{"compound": "Ta3Nb2VAsP5", "space_group": "Cm", "method": "rSCAN", "D(E) averaged from about 0.4 eV below to about 0.4 eV above EF [states/eV per atom]": 0.235}
{"compound": "trigonal MoTiN₂(101̄0)", "space_group": "#164", "system": "9.9 Å film", "method": "vdW-DF-cx", "D(E) averaged from about 0.2 eV below to about 0.2 eV above EF [states/eV per atom]": 0.437}